Formula	Space group	Functional	Remark	Magnetic moment [μB per atom]
Y2Cu2MgS5	Cmcm	r2SCAN+rVV10	-	0.00
VNi6Al	P4/mmm, no. 123	r2SCAN	-	0.00
Mg2MnWN4	P63/mmc, no. 194	r2SCAN	-	0.00
CuCdO2	P21/c, no. 14	r2SCAN+U	-	0.25
RuRh2PtAl4	P4/mmm, no. 123	r2SCAN	-	0.00
CrVF8	P21, no. 4	r2SCAN+U+rVV10	-	0.00
zinc blende GeC	F-43m, no. 216	r2SCAN+rVV10	-	0.00
HgSc5Cr5F30	Amm2	r2SCAN+U	-	0.00
BiSc2F3	P4/nmm, no. 129	r2SCAN+rVV10	the magnetic order is undecided	0.00
Bi4O5S	Pcc2, no. 27	r2SCAN+rVV10	-	0.00
Fr2KSb	F-43m, no. 216	r2SCAN+rVV10	-	0.00
BiSbTe3	P21/m, no. 11	r2SCAN+rVV10	-	0.00
MgNb3O6	P6322, no. 182	r2SCAN	-	0.00
Zn3O2	C2221	r2SCAN	-	0.00
Sr3Nb2CS4	C2/c	r2SCAN	-	0.00
Cr2Sn2S5	P2/c, no. 13	HSE06+D3	-	0.00
GaSiAsO5	C2/c	r2SCAN+rVV10	-	0.00
Li4O(O2)	C2/m, no. 12	r2SCAN	-	0.00
L12 ScAl3	Pm-3m, no. 221	r2SCAN	-	0.00
ScAl2B6	P6/mmm, no. 191	r2SCAN	-	0.00
ordered ZnTe0.5S0.5	I-42d, no. 122	r2SCAN+rVV10	-	0.00
Th8PaNi18Ir27	Amm2, no. 38	r2SCAN	-	0.00
Ca4ScV3O12	Ia-3, no. 206	r2SCAN	-	0.10
LuAl3O6	P63/m, no. 176	r2SCAN	-	0.00
U2NiIr3	P63/mmc, no. 194	r2SCAN	-	0.61
Ag2HfO3	Immm	r2SCAN	-	0.00
Be3P2	Ia-3, no. 206	r2SCAN	-	0.00
Li7O2	I4/mmm, no. 139	r2SCAN	the magnetic order is undecided	0.10
Ru2P2Se	Pmn21, no. 31	r2SCAN+rVV10	the magnetic order is undecided	0.03
CuFe(CO3)2	P21, no. 4	r2SCAN+U+rVV10	-	0.00
Li4SnTe4	Aea2, no. 41	HSE06	-	0.00
Co5Cu3Be8	Pm-3m, no. 221	PBEsol	-	0.00